DFT results

CH3O adsorbed on RhSi(011) (MnP type, b < a < c setting) with Si termination by r²SCAN+rVV10//rev-vdW-DF2 (remark: the same calculation in rev-vdW-DF2 missed its lab check) -> reaction energy to form it from the gases CH4, H2O and H2 -0.20 eV
interstitial F in amorphous In-Ga-Zn oxide (In:Ga:Zn = 5:1:6), at a site where it rests at charge -1 as a fluoride ion, with F bonded to Ga at 1.98 Å, Zn at 2.10 Å, In at 2.60 Å, Fermi level at the conduction band minimum, against ½F2 by HSE06 hybrid DFT (remark: a learned potential made the glass; not checked against measurements; one site in one model) -> defect formation energy E^f[X^q] for q = -1 -2.83 eV
chlorine incorporated in place of oxygen in an amorphous In-Zn-O network (In-to-Zn ratio of 1 to 3), at an O site originally bonded to Zn at 1.98 Å, Zn at 2.03 Å, Zn at 2.04 Å, In at 2.06 Å, Fermi level at the conduction band minimum, against ½Cl2 and ½O2 by r2SCAN meta-GGA (remark: a learned potential made the glass; not checked against measurements; one site in one model; the ion has left its site, so it's more like an interstitial near a neutral vacancy; in a larger cell the conduction band may take its electrons) -> defect formation energy E^f[X^q] for q = -1 3.03 eV
nitrogen incorporated in place of oxygen in an amorphous In-Ga-O network (In-to-Ga ratio of 2 to 1), at an O site originally bonded to Ga at 1.81 Å, In at 2.14 Å, In at 2.28 Å, Fermi level at the conduction band minimum, against ½N2 and ½O2 by r2SCAN meta-GGA (remark: a learned potential made the glass; not checked against measurements, and a related check on crystals missed; a single hole may be bound too weakly; one site in one model) -> defect formation energy E^f[X^q] for q = 0 4.38 eV
COOH adsorbed on (110)-oriented molybdenum after prior adsorption of 2.3 C₅H₅ groups per nm², 1.75 nm² cell by optB88-vdW//rev-vdW-DF2 (remark: the same calculation in rev-vdW-DF2 missed its lab check on clean surfaces) -> reaction energy to form it from the gases H2O, CH4 and H2 0.37 eV
TiF2 adsorbed on Si-terminated C54-TiSi2(111) precovered with 8.8 Si per nm², 1.36 nm² cell by r²SCAN+rVV10//rev-vdW-DF2 (remark: the same calculation in rev-vdW-DF2 missed its lab check on clean surfaces) -> formation energy relative to Ti(s), HF(g) and H2(g) -4.06 eV, change in adsorption energy relative to the clean surface (positive = weaker binding) -0.30 eV
Al(C2H5)2Cp adsorbed on Al/Ni-terminated NiAl(110) by optB88-vdW//rev-vdW-DF2 (remark: the same calculation in rev-vdW-DF2 missed its lab check; some starts fell apart, so it may be short-lived) -> formation energy (against Al(C2H5)2Cp(g)) -1.21 eV, formation energy relative to Al(s), CH4(g) and H2(g) 7.20 eV
molecular N2 interstitial defect in amorphous GaZnO (Ga/Zn = 5/1), at a site beside a void where it rests at charge 0 as an N2 molecule, with N bonded to no metal, and N bonded to no metal, Fermi level at the conduction band minimum, against N2 gas by r2SCAN meta-GGA (remark: a learned potential made the glass; not checked against measurements; without dispersion; one site in one model) -> defect formation energy E^f[X^q] for q = 0 0.76 eV
cyclic CCH2CH2CH(O)CHCH2CH2CH adsorbed on the Ru(0001) surface by optB88-vdW//rev-vdW-DF2 (remark: the same calculation in rev-vdW-DF2 missed its lab check) -> reaction energy to form it from the gases H2O, CH4 and H2 6.49 eV
Ta(CH3C(CH2)(CH3)N) on the Al-terminated Al3Ta(110) surface by r²SCAN+rVV10//rev-vdW-DF2 (remark: the same calculation in rev-vdW-DF2 missed its lab check) -> reaction energy to form it from solid tantalum and gaseous CH4, NH3 and H2 4.11 eV
chain-C6 adsorbed on Al/Co-terminated CoAl(110), chain-C6: a chain of bare carbon atoms by rev-vdW-DF2 (remark: this method missed its lab check) -> energy of formation from CH4(g) and H2(g) 9.91 eV
amorphous gallium zinc oxide (Ga:Zn = 1:5 in atomic ratio) with interstitial oxygen, at a site where it rests at charge 0 as a peroxide ion, with O bonded to Zn at 1.93 Å, Zn at 2.08 Å, and O bonded to Zn at 1.94 Å, Zn at 1.98 Å, Fermi level at the conduction band minimum, against ½O2 by r2SCAN meta-GGA (remark: a learned potential made the glass; not checked against measurements, and a related check on crystals missed; a single hole may be bound too weakly; one site in one model; a lower form of another sort isn't counted; the holes would rather be in the valence band) -> defect formation energy E^f[X^q] for q = -1 0.21 eV